Simulation summary

formula & space group & functional & E$_{form}$ [eV per atom] \\
\hline
Ge2P2Se6 & P21/c & r2SCAN+D4 & -0.16 \\